Within r2SCAN-D4//ωB97X-D3(BJ), gas-phase dissociative attachment (e + SnH$_2$(NH$_2$)$_2$ → NH$_2$⁻ + SnH$_2$(NH$_2$)) (remark: not checked against measurements) is found to have a thermochemical threshold at 0 K of 2.33 eV.
a-Si$_3$N$_4$ with mixed NH$_2$/NH termination (restructured, HCl uptake of 0.9 molecules nm⁻²) (1.16 nm² supercell) was studied in r2SCAN+rVV10 (remark: a rebuilt layer, which a real surface needn't reach; from a provisional projection; one patch of a glass that a learned potential made), where its bond-averaged H-N ICOHP for added H atoms with N coordination number 1 equals -8.84 eV and its mean ICOBI per H–N bond, added H with 1 N neighbors equals 0.88.
An O atom (bonded to 2 Ga and 1 Zn; 3.03 Å from the defect) at interstitial H (charge -1; as H on metal; nearest metals Zn at 1.7 Å, Zn at 1.8 Å, Zn at 1.9 Å, Ga at 3.1 Å and Ga at 3.5 Å) in gallium zinc oxide (amorphous, 2 Ga per 1 Zn) was studied in HSE06 on r2SCAN geometries (remark: such values missed their lab check; a learned potential made the glass; usually not the lowest form at this charge; includes a lasting rearrangement of the glass), where its ¹⁷O NMR quadrupolar coupling parameter C_Q equals 6.32 MHz.
Within LDA on r2SCAN+rVV10 geometries, a freestanding ZrO$_2$ membrane with (001) faces and 4 cation layers, derived from the polar oIII polymorph (Pca2_1) (P ∥ c, 1×2 cell, 1 O²⁻ moved (P− face → P+ face) per 53 Å²) (remark: not checked against measurements; it may have no barrier to the lower form; only metastable) is found to have a surface energy (mean of both faces) of 1.99 J/m^2, a total energy relative to the bulk m-phase (P21/c) of 867.2 meV per cation and a vacuum level step across the film (positive-polarization side minus negative-polarization side) of -0.81 eV.
Within r2SCAN, interstitial Si in amorphous Ta$_4$N$_5$ (starting positions at the largest voids, after relaxation, mean over sites) (remark: a learned potential made the glass) is found to have a Q$_B$(Si), relaxed site of 0.64 e, a Bader volume of Si at rest of 13.6 Å^3, a magnetic moment of Si at rest of 0.0 μ_B and a shortest interatomic distance from Si after relaxation of 1.95 angstrom.
Within r2SCAN, cation-codoped polar orthorhombic Hf$_{0.5}$Zr$_{0.5}$O$_2$ containing La (6.25% of cation sites) and Ta (6.25% of cation sites) (film orientation (001), biaxial strain -2%, alloy model: one Hf$_{14}$Zr$_{14}$La$_2$Ta$_2$O$_{64}$ SQS, domain state: single, tensor axes: 1 = long axis, 3 = P direction from the fluorite reference) (remark: not checked against measurements) is found to have a piezoelectric constant e$_{33}$ of -0.86 C/m2, a piezoelectric constant e$_{31}$ of -1.13 C/m2, a piezoelectric constant e$_{32}$ of -1.50 C/m2, a piezoelectric constant e$_{15}$ of -0.07 C/m2 and a piezoelectric constant e$_{24}$ of 0.89 C/m2.
*Al(CH$_3$CH(CH$_2$)CH$_3$)3F + *TaF$_4$ → *Al(CH$_3$CH(CH$_2$)CH$_3$)2F + *Ta(CH$_3$CH(CH$_2$)CH$_3$)F$_4$ over Al$_3$Ta(110) (Al-terminated) was studied in harmonic transition-state theory on RPBE//rev-vdW-DF2 (remark: the barrier may be too low, as DFT didn't follow the whole path), where its log10 of the forward rate coefficient in s⁻¹ per surface site at 200 °C, for unit coverages of the reactants equals -4.3, its log10 of the forward rate coefficient in s⁻¹ per surface site at 300 °C, for unit coverages of the reactants equals -1.5, its log10 of the forward rate coefficient in s⁻¹ per surface site at 400 °C, for unit coverages of the reactants equals 0.6 and its log10 of the site-normalized backward rate constant in s⁻¹ at unit coverages, 300 °C equals 0.1.
amorphous Mo$_{54}$Si$_{36}$O$_{10}$ (a-Mo$_{54}$Si$_{36}$O$_{10}$) (structure obtained by quenching the liquid) was studied in PBEsol (remark: a learned potential made the glass), where its DOS at E$_F$ equals 0.57 states/(eV atom).